Calculated properties

compound, system, method, remark, result
surface reaction CH2NH* → CH2N* + H* on the Ni-terminated δ-Ni2Si(100) surface (axes b < a < c), -, harmonic transition-state theory on rev-vdW-DF2, this method missed its lab check on barriers, "log10 of the forward rate constant in s⁻¹ (200 °C) 1.1; log10 of the forward rate constant in s⁻¹ (300 °C) 3.2; log10 of the forward rate constant in s⁻¹ (400 °C) 4.7; log10 of the backward rate constant in s⁻¹ (300 °C, per site at unit coverages) 3.5; log10 of the reaction probability per collision from the gas (300 °C) -1.5"
breakdown of SiF3N(CH3)2 already adsorbed on Co/Si-terminated CoSi(100) into N(CH3)2* and SiF3*, -, harmonic transition-state theory on r2SCAN+rVV10//rev-vdW-DF2, the same calculation in rev-vdW-DF2 missed its lab check on barriers; the saddle is mainly another motion than the bond's breaking; the slab's lower magnetic state isn't used, log10 of the forward rate constant in s⁻¹ (200 °C) 6.5; log10 of the forward rate constant in s⁻¹ (300 °C) 7.5; log10 of the forward rate constant in s⁻¹ (400 °C) 8.2; log10 of the reaction probability per collision from the gas (300 °C) -1.8
the reaction Ni(cyclo[CCHCHCHCH])(CH2CHCH2)* → Ni(CH2CHCH2)* + cyclo[CCHCHCHCH]* on Si-terminated NiSi2(111), -, harmonic transition-state theory on RPBE//rev-vdW-DF2, "the barrier may be far too high, as the path may not begin at the reactant's lowest pose", "log10 of the forward rate constant in s⁻¹ (200 °C) 10.7; log10 of the forward rate constant in s⁻¹ (300 °C) 11.3; log10 of the forward rate constant in s⁻¹ (400 °C) 11.8; log10 of the backward rate constant in s⁻¹ (300 °C, per site at unit coverages) 4.5"
reaction of adsorbed cyclo[C(CHCH)CHCHCHCH] with adsorbed O to adsorbed cyclo[C(CHC)CHCHCHCH] and OH on Ru(10-11), -, harmonic transition-state theory on r2SCAN+rVV10//rev-vdW-DF2, the same calculation in rev-vdW-DF2 missed its lab check on barriers, "log10 of the forward rate constant in s⁻¹ (200 °C, per site at unit coverages) -0.8; log10 of the forward rate constant in s⁻¹ (300 °C, per site at unit coverages) 1.6; log10 of the forward rate constant in s⁻¹ (400 °C, per site at unit coverages) 3.4; log10 of the backward rate constant in s⁻¹ (300 °C, per site at unit coverages) 2.4"
reaction MoCp(NO)* → Mo(NO)* + (Cp)* on Mo(321), -, harmonic transition-state theory on RPBE//rev-vdW-DF2, DFT didn't follow the whole path, log10 of the forward rate constant in s⁻¹ (200 °C) 10.0; log10 of the forward rate constant in s⁻¹ (300 °C) 10.7; log10 of the forward rate constant in s⁻¹ (400 °C) 11.2
Cl loss from Ta(CH3)Cl* to give Ta(CH3)* and Cl* on the N-terminated (10-11) facet of epsilon-TaN, -, harmonic transition-state theory on r2SCAN+rVV10//rev-vdW-DF2, the same calculation in rev-vdW-DF2 missed its lab check on barriers, "log10 of the forward rate constant in s⁻¹ (200 °C) 8.1; log10 of the forward rate constant in s⁻¹ (300 °C) 9.1; log10 of the forward rate constant in s⁻¹ (400 °C) 9.8; log10 of the backward rate constant in s⁻¹ (300 °C, per site at unit coverages) 8.1"
Rh(211) surface reaction between an adsorbed hfac ligand and N2H4* that produces H(hfac)* and NH2NH*, "Hhfac: hexafluoroacetylacetone (enol), hfac: hexafluoroacetylacetonate", harmonic transition-state theory on optB88-vdW//rev-vdW-DF2, the same calculation in rev-vdW-DF2 missed its lab check on barriers; a lower minimum lies just before the saddle, "log10 of the forward rate constant in s⁻¹ (200 °C, per site at unit coverages) 9.8; log10 of the forward rate constant in s⁻¹ (300 °C, per site at unit coverages) 10.2; log10 of the forward rate constant in s⁻¹ (400 °C, per site at unit coverages) 10.6"
the reaction RuF5* → RuF4* + F* on Al-terminated RuAl(100), -, harmonic transition-state theory on RPBE//rev-vdW-DF2, it probably has a faster way to split, "log10 of the forward rate constant in s⁻¹ (200 °C) 7.8; log10 of the forward rate constant in s⁻¹ (300 °C) 8.8; log10 of the forward rate constant in s⁻¹ (400 °C) 9.6; log10 of the backward rate constant in s⁻¹ (300 °C, per site at unit coverages) -7.7; log10 of the reaction probability per collision from the gas (300 °C) 0.0"
"CH2NH(ads) → CHNH(ads) + H(ads) on C54-TiSi2(131) (Si/Ti termination, a < b < c)", -, harmonic transition-state theory on rev-vdW-DF2, this method missed its lab check on barriers, "log10 of the forward rate constant in s⁻¹ (200 °C) 8.4; log10 of the forward rate constant in s⁻¹ (300 °C) 9.3; log10 of the forward rate constant in s⁻¹ (400 °C) 9.9; log10 of the backward rate constant in s⁻¹ (300 °C, per site at unit coverages) 9.3; log10 of the reaction probability per collision from the gas (300 °C) 0.0"
reaction of adsorbed PtCl2(CO)2 with adsorbed SiH3 to give adsorbed PtCl(CO)2 and SiH3Cl on silicon-terminated PtSi(011) (lattice constants b < a < c), -, harmonic transition-state theory on r2SCAN+rVV10//rev-vdW-DF2, "the same calculation in rev-vdW-DF2 missed its lab check on barriers; a pose with a barely broken bond is lower; the barrier may be far too high, as the path may not begin at the reactant's lowest pose; further bonds break past the saddle", "log10 of the forward rate constant in s⁻¹ (200 °C, per site at unit coverages) 7.0; log10 of the forward rate constant in s⁻¹ (300 °C, per site at unit coverages) 7.9; log10 of the forward rate constant in s⁻¹ (400 °C, per site at unit coverages) 8.4"
the reaction Hf(N(CH3)2)(NH2)* + H* → Hf(NH2)* + HN(CH3)2* on Hf/N-terminated HfN(100), -, harmonic transition-state theory on optB88-vdW//rev-vdW-DF2, "the same calculation in rev-vdW-DF2 missed its lab check on barriers; the program warned about an electronic state; the saddle is only one stage's, and another may be higher; DFT didn't follow the whole path", "log10 of the forward rate constant in s⁻¹ (200 °C, per site at unit coverages) -17.1; log10 of the forward rate constant in s⁻¹ (300 °C, per site at unit coverages) -11.8; log10 of the forward rate constant in s⁻¹ (400 °C, per site at unit coverages) -8.1; log10 of the backward rate constant in s⁻¹ (300 °C, per site at unit coverages) 5.7"
reaction Ir(C2H4)(Cp)* → Ir(C2H4)* + (Cp)* on Si-terminated IrSi(011) (axes b < a < c), -, harmonic transition-state theory on r2SCAN+rVV10//rev-vdW-DF2, the same calculation in rev-vdW-DF2 missed its lab check on barriers, "log10 of the forward rate constant in s⁻¹ (200 °C) 7.1; log10 of the forward rate constant in s⁻¹ (300 °C) 8.1; log10 of the forward rate constant in s⁻¹ (400 °C) 8.8; log10 of the backward rate constant in s⁻¹ (300 °C, per site at unit coverages) 6.7"